{"formula": "Zr4Ge2CN", "sg": "P-3m1, #164", "case": "in the Zr4Sn2CN lattice", "xc": "HSE06 hybrid DFT", "computed electronic band gap [eV]": 0.0}
{"formula": "Ta2CrIr", "sg": "P4/mmm", "case": "at 4 GPa", "xc": "HSE06 hybrid DFT", "lowest zone-center optical phonon frequency (negative if imaginary) [cm⁻¹]": 114.7}
{"formula": "HfZrSi", "sg": "P63/mmc", "xc": "HSE06 hybrid DFT", "K0 [GPa]": 137}
{"formula": "SrBi2O4", "sg": "C2/m, #12", "case": "[001] axis strained uniaxially by -1%", "xc": "rVV10", "remark": "without LO-TO splitting", "highest optical phonon frequency at Γ [cm⁻¹]": 627}
{"formula": "Ca6HfO8", "sg": "Fm-3m", "xc": "WC", "computed electronic band gap [eV]": 4.1}
{"formula": "Ta2WSiC4", "sg": "P3m1, #156", "case": "biaxially strained by -1.6% in the (0001) plane", "xc": "r2SCAN meta-GGA", "volume [Å³/atom]": 13}
{"formula": "BeCaSnSiP4", "sg": "I-4, #82", "xc": "DFT (PBEsol)", "computed Eg (direct) [eV]": 1.101}
{"formula": "CsBaGaCl6", "sg": "P312", "xc": "MACE-MPA-0+D3(BJ) (machine-learned potential)", "remark": "without LO-TO splitting", "highest optical phonon frequency at Γ [cm⁻¹]": 267}